Computed values

According to r²SCAN, CaLa₂O₄ in Fd3̄m, #227 (using the CaLu₂O₄ cell parameters) has a single-crystal elastic constant C11 of 191.2 GPa, a single-crystal elastic constant C12 of 230.1 GPa and a single-crystal elastic constant C44 of 14.12 GPa.
According to HSE, Sc₃Ni₂Cd in P4/mmm, #123 (remark: doubtful) has a single-crystal elastic constant C11 of 187.4 GPa and a single-crystal elastic constant C12 of 44.02 GPa.
At the HSE level, Ba₆TiO₈ in Fm3̄m, #225 (remark: doubtful: two programs disagree under PBEsol) shows a single-crystal elastic constant C11 of 143.2 GPa.
According to HSE, HfSeCl₂ in R3m, #160 (remark: doubtful: the cell is unstable against strain in DFT) has a single-crystal elastic constant C11 of 104.8 GPa, a single-crystal elastic constant C12 of 125.0 GPa, a single-crystal elastic constant C13 of 30.82 GPa, a single-crystal elastic constant C33 of 125.1 GPa and a single-crystal elastic constant C44 of 29.92 GPa.
At the SevenNet-0 (machine-learned potential) level, RuAuF₆ in R3̄m, #166 (remark: doubtful: the cell is unstable against strain in DFT) shows a single-crystal elastic constant C11 of -34.66 GPa, a single-crystal elastic constant C12 of 187.0 GPa, a single-crystal elastic constant C13 of 58.63 GPa, a single-crystal elastic constant C33 of 95.82 GPa and a single-crystal elastic constant C44 of -5.49 GPa.
According to GGA-PBEsol, Sr2Y2O5 in P4/mmm (remark: doubtful: the cell is unstable against strain in DFT) has a single-crystal elastic constant C11 of 137.5 GPa, a single-crystal elastic constant C12 of 149.7 GPa, a single-crystal elastic constant C13 of 63.19 GPa, a single-crystal elastic constant C33 of 125.4 GPa and a single-crystal elastic constant C44 of 26.60 GPa.
According to MACE-MPA-0 (machine-learned potential), Nb₃TaTi₄ in P4/mmm, #123 (using the Nb₃TaMo₄ cell parameters) has a single-crystal elastic constant C11 of 132.2 GPa, a single-crystal elastic constant C12 of 145.4 GPa, a single-crystal elastic constant C13 of 146.4 GPa, a single-crystal elastic constant C33 of 130.1 GPa and a single-crystal elastic constant C44 of 13.39 GPa.
At the GGA-PBEsol level, Fe7Al in Fm-3m (remark: doubtful: the cell is unstable against strain in DFT) shows a single-crystal elastic constant C11 of 46.63 GPa, a single-crystal elastic constant C12 of 92.65 GPa and a single-crystal elastic constant C44 of 75.09 GPa.
At the GGA-PBEsol level, Na2CaGe in Fm-3m shows a single-crystal elastic constant C11 of 23.77 GPa, a single-crystal elastic constant C12 of 27.11 GPa and a single-crystal elastic constant C44 of 31.51 GPa.
According to PET-MAD-S 1.6 (machine-learned potential), Ag₃Ga₂ in P3̄m1, #164 has a single-crystal elastic constant C11 of 79.37 GPa, a single-crystal elastic constant C12 of 70.66 GPa, a single-crystal elastic constant C13 of 56.33 GPa, a single-crystal elastic constant C33 of 149.7 GPa and a single-crystal elastic constant C44 of -0.68 GPa.
At the PET-OMat-S+D3(BJ) (machine-learned potential) level, SiSe₂ in P3̄m1, #164 (using the SiS₂ cell parameters) shows a single-crystal elastic constant C11 of 225.3 GPa, a single-crystal elastic constant C12 of 72.78 GPa, a single-crystal elastic constant C13 of 31.46 GPa, a single-crystal elastic constant C33 of 72.65 GPa and a single-crystal elastic constant C44 of -3.27 GPa.
At the PET-OMat-S (machine-learned potential) level, Ba₂Rh₂Zn in R3̄m, #166 shows a single-crystal elastic constant C11 of 68.08 GPa, a single-crystal elastic constant C12 of 27.51 GPa, a single-crystal elastic constant C13 of -1.03 GPa, a single-crystal elastic constant C33 of 16.13 GPa and a single-crystal elastic constant C44 of -1.38 GPa.
At the GGA-PBEsol level, LuCl₃ in P6₃/m, #176 (remark: doubtful: the cell is unstable against strain in DFT) shows a single-crystal elastic constant C11 of 3.32 GPa, a single-crystal elastic constant C12 of 23.57 GPa, a single-crystal elastic constant C13 of 33.50 GPa, a single-crystal elastic constant C33 of 101.9 GPa and a single-crystal elastic constant C44 of 30.83 GPa.
At the PET-OMat-S (machine-learned potential) level, CaCr2In4 in I4/mmm (remark: not the ground state) shows a single-crystal elastic constant C11 of 64.98 GPa, a single-crystal elastic constant C12 of 93.77 GPa, a single-crystal elastic constant C13 of 33.00 GPa, a single-crystal elastic constant C33 of 157.1 GPa and a single-crystal elastic constant C44 of 37.16 GPa.
At the r²SCAN level, VIrCoGe in P4mm, #99 (remark: doubtful: the cell is unstable against strain in DFT) shows a single-crystal elastic constant C11 of 174.0 GPa, a single-crystal elastic constant C12 of 304.4 GPa, a single-crystal elastic constant C13 of 152.1 GPa, a single-crystal elastic constant C33 of 411.9 GPa and a single-crystal elastic constant C44 of 48.56 GPa.
According to MACE-MPA-0 (machine-learned potential), Ni₈AuInSn₂ in P3m1, #156 has a single-crystal elastic constant C11 of 231.3 GPa, a single-crystal elastic constant C12 of 129.4 GPa, a single-crystal elastic constant C13 of 107.0 GPa, a single-crystal elastic constant C33 of 187.7 GPa and a single-crystal elastic constant C44 of 18.43 GPa.
At the r²SCAN level, GaAsO₃ in R3m, #160 (remark: doubtful: the cell is unstable against strain in DFT) shows a single-crystal elastic constant C11 of 235.5 GPa, a single-crystal elastic constant C12 of 133.8 GPa, a single-crystal elastic constant C13 of 35.22 GPa, a single-crystal elastic constant C33 of 134.2 GPa and a single-crystal elastic constant C44 of 8.39 GPa.
At the PET-OMat-S (machine-learned potential) level, Zr₃Rh in Pm3̄n, #223 shows a single-crystal elastic constant C11 of 189.8 GPa, a single-crystal elastic constant C12 of 83.73 GPa and a single-crystal elastic constant C44 of -9.41 GPa.
According to MACE-MPA-0 (machine-learned potential), Ca₄AuO₅ in I4/m, #87 has a single-crystal elastic constant C11 of 120.6 GPa, a single-crystal elastic constant C12 of 117.9 GPa, a single-crystal elastic constant C13 of 75.57 GPa, a single-crystal elastic constant C33 of 179.6 GPa and a single-crystal elastic constant C44 of 59.40 GPa.
According to rev-vdW-DF2, Ga₂Zn₂O₅ in P3̄m1, #164 (remark: doubtful: the cell is unstable against strain in DFT) has a single-crystal elastic constant C11 of 114.2 GPa, a single-crystal elastic constant C12 of 294.4 GPa, a single-crystal elastic constant C13 of 27.05 GPa, a single-crystal elastic constant C33 of 73.16 GPa and a single-crystal elastic constant C44 of 14.46 GPa.
At the r²SCAN level, Co₂AgCu₃ in P4/mmm, #123 (remark: doubtful: the cell is unstable against strain in DFT) shows a single-crystal elastic constant C11 of 296.6 GPa, a single-crystal elastic constant C12 of 61.57 GPa, a single-crystal elastic constant C13 of 121.3 GPa, a single-crystal elastic constant C33 of 193.1 GPa and a single-crystal elastic constant C44 of 74.91 GPa.
According to GGA-PBEsol, YCuO₃ in R3̄c, #167 (remark: doubtful: the cell is unstable against strain in DFT) has a single-crystal elastic constant C11 of 73.77 GPa, a single-crystal elastic constant C12 of 398.0 GPa, a single-crystal elastic constant C13 of 130.1 GPa, a single-crystal elastic constant C33 of 254.9 GPa and a single-crystal elastic constant C44 of 62.55 GPa.
According to r²SCAN, CaTeSe₂ in P4mm, #99 has a single-crystal elastic constant C11 of 112.3 GPa, a single-crystal elastic constant C12 of 60.64 GPa, a single-crystal elastic constant C13 of 0.33 GPa, a single-crystal elastic constant C33 of 75.22 GPa and a single-crystal elastic constant C44 of -6.91 GPa.
According to SevenNet-l3i5 (machine-learned potential), BaAl₂Mn₂O₈ in P3̄, #147 has a single-crystal elastic constant C11 of 76.20 GPa, a single-crystal elastic constant C12 of 67.84 GPa, a single-crystal elastic constant C13 of 46.74 GPa, a single-crystal elastic constant C33 of 89.70 GPa and a single-crystal elastic constant C44 of -11.47 GPa.